Simulation summary

When CaRhSn<sub>2</sub> [Cmcm, No. 63] is calculated with r²SCAN, the K<sub>0</sub> is 75 GPa.
We ran r²SCAN on Ti<sub>4</sub>Os<sub>3</sub> [I4/mmm, No. 139] and found that its current spin polarisation (positive for majority spin) is 0.00 %, its minimum plasma frequency over all directions is 2.59 eV, its maximum plasma frequency over all directions is 3.97 eV, its bulk resistivity times mean free path, ρ<sub>0λ</sub> is 16.7 10⁻¹⁶ Ω m², its product of bulk resistivity and mean free path along the most favourable axis is 13.4 10⁻¹⁶ Ω m² and its ρ<sub>0λ</sub> along the worst transport axis is 32.5 10⁻¹⁶ Ω m².
We ran PBEsol on MgHfO<sub>2</sub> [P6<sub>3</sub>/mmc, No. 194] and found that its formation enthalpy is -2.6 eV per atom.
We ran G0W0 from r2SCAN on Cs<sub>4</sub>HgCdSn<sub>2</sub> [P4<sub>2</sub>/m, No. 84] and found that its G₀W₀ onset energy for fast impact ionization by hot electrons is 2.3 eV, its electron lifetime τ(E<sub>c</sub> + 15 eV) from G_0W_0 is 0.48 fs and its calculated G0W0 quasiparticle gap used in the ionisation rate calculation is 1.15 eV.